DFT results

r²SCAN gives AgPtCuAl5 (P4mm) (+1.5% uniaxial strain along [001], other dimensions held) a mean nearest-neighbour distance of 2.685 Å, a shortest Pt–neighbor distance in the first coordination shell of 2.657 Å and a first-shell Pt bond distance (max.) of 2.829 Å.